Calculated properties

monoclinic Au2PtPd6 in C2/m / r²SCAN / elastic constant (C44): 72.9 GPa / elastic constant (C55): 45.2 GPa / elastic constant (C66): 70.4 GPa / elastic constant (C15): 20.1 GPa / elastic constant (C25): 0.2 GPa / elastic constant (C35): -18.4 GPa
monoclinic AlPd8V2 in C2/m / r²SCAN / electrons per atom (filled shells, V 3d): 3.7 / band centre from the Fermi level (filled shells, V 3d): -1.87 eV / electrons per atom (filled shells, Pd 4d): 9.3 / band centre from the Fermi level (filled shells, Pd 4d): -3.15 eV / electrons per atom (filled shells, Al 3p): 2.1 / band centre from the Fermi level (filled shells, Al 3p): -3.80 eV
monoclinic Tl4SeS in C2/m / r2SCAN+rVV10 / theoretical band gap: 0.0 eV
monoclinic PuPb2O5 in C2/m / r2SCAN+U / largest spin moment within a sphere: 1.88 μB